Calculated properties

Task: estimate the MACE-MPA-0 (machine-learned potential) result for V$_{3}$Cr (space group Immm).
Answer: E$_{f}$ -0.1 eV atom⁻¹

Task: estimate the LAK result for CuPbSb (space group P2$_{1}$3) (remark: doubtful: it includes the strain energy of another functional's geometry).
Answer: E$_{f}$ 0.2 eV atom⁻¹

Task: estimate the HSE06 result for Zr$_{3}$C$_{2}$P (space group P6$_{3}$/mmc).
Answer: E$_{f}$ -1.2 eV atom⁻¹

Task: estimate the r²SCAN+SOC result for NbW2VC4 (space group Cmm2).
Answer: E$_{f}$ -0.2 eV atom⁻¹